r2SCAN gives a near-interface Ga dangling bond (three As neighbours) with an extra H, Al2O3 on In0.5Ga0.5As(110) (1.1 Å into the In0.5Ga0.5As from interface 1, the upper (110) face of In0.5Ga0.5As against Al2O3) (remark: one site in one model; this method missed its lab check) a Ga-H bond length (charge state 0) of 1.583 Å, a harmonic Ga-H stretch wavenumber (charge state 0) of 1826 cm-1, an anharmonic Ga-H stretch wavenumber (charge state 0) of 1769 cm-1, a harmonic Ga-D stretch wavenumber (charge state 0) of 1301 cm-1 and an anharmonic Ga-D stretch wavenumber (charge state 0) of 1271 cm-1.